Os (space group P63/mmc), dissolved Pt by DFT-r2SCAN (remark: this method missed its lab check on differences between solutes) => activation energy for vacancy-mediated diffusion at equilibrium, referenced to the most stable site 6.09 eV